1. MgLiSn (space group F-43m), (110) surface, 9.0 Å film: GGA-PBEsol average nearest-neighbor distance ⟨d<sub>NN</sub>⟩ 2.760 Å, height difference between the highest and lowest nuclei in the film 7.402 Å, minimum interatomic distance 2.634 Å
2. 1T-Nb<sub>2</sub>CS<sub>2</sub> (space group P-3m1, #164), free-standing 2D crystal, 2-layer slab: PBE+D3(BJ) average nearest-neighbor distance ⟨d<sub>NN</sub>⟩ 2.327 Å, thickness between the outermost atoms 14.14 Å, mean interlayer distance 8.476 Å
3. ordered Ta<sub>0.5</sub>Nb<sub>0.5</sub>N (space group P-3m1, #164), (10-10) facet, 10.0 Å thick layer: GGA-PBEsol average nearest-neighbor distance ⟨d<sub>NN</sub>⟩ 2.160 Å, height difference between the highest and lowest nuclei in the film 8.768 Å, minimum interatomic distance 2.079 Å
4. TaNbP4 (space group Cm), (010) surface, 4.9 Å film: GGA-PBE average nearest-neighbor distance ⟨d<sub>NN</sub>⟩ 2.387 Å, height difference between the highest and lowest nuclei in the film 3.737 Å, minimum interatomic distance 2.213 Å
5. Ba<sub>2</sub>SnPbO<sub>6</sub>, (100) thin film, t ≈ 9 Å, outermost O atoms replaced with S: GGA-PBEsol average nearest-neighbor distance ⟨d<sub>NN</sub>⟩ 2.235 Å, thickness between the outermost atoms 9.696 Å, distance from a substituent to the closest unsubstituted atom of the slab 2.347 Å
6. InGaPAs (space group R3m), (11-20) surface, 6.2 Å film: GGA-PBE average nearest-neighbor distance ⟨d<sub>NN</sub>⟩ 2.441 Å, height difference between the highest and lowest nuclei in the film 4.646 Å, minimum interatomic distance 2.341 Å
7. HgZnBiBr (space group P3m1, #156), (11-20) facet, 7.0 Å thick layer: GGA-PBE average nearest-neighbor distance ⟨d<sub>NN</sub>⟩ 2.691 Å, height difference between the highest and lowest nuclei in the film 5.318 Å, minimum interatomic distance 2.642 Å
8. ScBiSb2Se2Te4, sheet: GGA-PBE average nearest-neighbor distance ⟨d<sub>NN</sub>⟩ 2.844 Å, thickness between the outermost atoms 7.144 Å, lattice constant a 4.180 Å, cell parameter along the b axis 7.389 Å, average bond length from Bi to its 6 closest atoms 3.048 Å, average bond length from Sc to its 6 closest atoms 2.882 Å
9. VMoO5 (space group P4/n), sheet, 1 layer: r²SCAN+D3(BJ) average nearest-neighbor distance ⟨d<sub>NN</sub>⟩ 1.706 Å, thickness between the outermost atoms 6.346 Å, lattice constant a 6.445 Å
10. AuLiTe<sub>4</sub> (space group P2/c, #13), (010) facet, 4.4 Å thick layer: GGA-PBEsol average nearest-neighbor distance ⟨d<sub>NN</sub>⟩ 2.608 Å, height difference between the highest and lowest nuclei in the film 3.439 Å, minimum interatomic distance 2.582 Å
11. Co<sub>2</sub>NiSi<sub>6</sub> (space group I4/mmm, #139), (100) facet, 3.8 Å thick layer: GGA-PBE average nearest-neighbor distance ⟨d<sub>NN</sub>⟩ 2.297 Å, height difference between the highest and lowest nuclei in the film 2.100 Å, minimum interatomic distance 2.278 Å
12. ordered W<sub>0.5</sub>Mo<sub>0.5</sub>Se<sub>2</sub> (space group Pmma, #51), free-standing 2D crystal, 2-layer slab: r²SCAN+D3(BJ) average nearest-neighbor distance ⟨d<sub>NN</sub>⟩ 2.527 Å, thickness between the outermost atoms 9.866 Å, mean interlayer distance 6.540 Å
13. ordered PbS<sub>0.5</sub>Se<sub>0.5</sub> (space group P4/mmm, #123), (110) facet, 9.0 Å thick layer: GGA-PBEsol average nearest-neighbor distance ⟨d<sub>NN</sub>⟩ 2.899 Å, height difference between the highest and lowest nuclei in the film 5.963 Å, minimum interatomic distance 2.816 Å
14. PrSbTe (space group P4/nmm, #129), (100) facet, 4.4 Å thick layer: GGA-PBE average nearest-neighbor distance ⟨d<sub>NN</sub>⟩ 3.034 Å, height difference between the highest and lowest nuclei in the film 3.741 Å, minimum interatomic distance 2.945 Å
15. half-Heusler TiCoSb (space group F-43m, #216), (110) facet, 12.5 Å thick layer: r²SCAN average nearest-neighbor distance ⟨d<sub>NN</sub>⟩ 2.448 Å, height difference between the highest and lowest nuclei in the film 10.77 Å, minimum interatomic distance 2.262 Å
16. PtCrSb<sub>2</sub> (space group P-3m1, #164), (10-10) facet, 10.7 Å thick layer: GGA-PBEsol average nearest-neighbor distance ⟨d<sub>NN</sub>⟩ 2.694 Å, height difference between the highest and lowest nuclei in the film 9.347 Å, minimum interatomic distance 2.661 Å